Within r²SCAN, Y4Ti3GeO14 (#166) is found to have an E_f of -3.45 eV/atom.
Co2Ni3 (#139) was studied in r²SCAN, where its E_f equals -0.01 eV/atom.